DFT results

formula	system	method	remark	nuclear quadrupole coupling constant C_Q of ¹⁷O [MHz]
underdense amorphous InGaZnO4 of density 4.75 g/cm³	O atom (bonded to 1 Ga and 2 Zn at 1.80 to 1.96 Å), defect-free, quenched sample 2	LAK on r2SCAN geometries	such values missed their lab check; a learned potential made the glass	4.14